First-principles data

Formula  Space group  System  Theory  Remark  Result
Ca1 La4 Te5  #87  phosphorus substituting for tellurium (PTe) (next to 1 Ca and 5 La), 1/15 substitution  MS-PBEl  -  DOS within ~0.4 eV of E_F 0.532 states/eV per atom
(0001) Mo6 V1 surface  #166  18.8 Å thin film  DFT (PBEsol)  -  DOS within ~0.2 eV of E_F 0.628 states/eV per atom
Pd1 Sr2 Zn1  #160  -  hybrid DFT (HSE06)  -  DOS within ~0.2 eV of E_F 0.523 states/eV per atom
O4 Ru1 Ti1  #14  -  MACE-MPA-0 (machine-learned potential)  -  G_VRH 74.97 GPa; modulus of elasticity (Hill average) 201.8 GPa; Poisson's ratio (Voigt–Reuss–Hill average) 0.346; isotropic aggregate V_P 7.654 km s⁻¹; polycrystalline shear wave velocity 3.713 km s⁻¹; elastic Debye temperature θ_D 561.3 K
Al3 Nb2 Rh1  #194  neutral niobium-on-rhodium antisite defect (NbRh), 36-atom supercell  WC  -  DOS within ~0.4 eV of E_F 0.637 states/eV per atom
(110) C3 O2 Ti6 surface  #12  4.3 Å thin film  TM  doubtful: it includes the strain energy of another functional's geometry  surface formation energy 3.04 J m-2
Cu6 Ta1 Te8 V1  #115  -  DFT (PBEsol)  -  formation energy from the elements -0.21 eV atom⁻¹
calcium metagermanate  #148  neutral germanium vacancy defect (VGe), 40-atom supercell  DFT (PBEsol)  doubtful: two programs disagree under PBEsol  total spin moment m_s of the cell 2 μB
Cs2 S4 Zn3  #72  neutral sulfur vacancy defect (VS), 36-atom supercell, referenced to the pure elements  hybrid DFT (HSE06)  doubtful: it includes the strain energy of another functional's geometry  E_f 3.38 eV
Nb6Mo5Ge  Immm  (001) surface, 6.8 Å film  DFT (PBEsol)  -  DOS within ~0.2 eV of E_F 1.192 states/eV per atom
ordered Ta0.5Nb0.5N  #150  neutral nitrogen vacancy defect (VN) (next to 3 Nb and 2 Ta), 36-atom supercell, referenced to the pure elements  DFT (r2SCAN)  -  E_f 3.56 eV
BaHOCl  Pnma  neutral Cl vacancy, 32-atom cell  DFT (r2SCAN)  -  mean radial shift ⟨Δr⟩ of the defect's first neighbours (negative if inward) -0.090 angstrom; maximum displacement of a host atom from its unrelaxed position 0.093 angstrom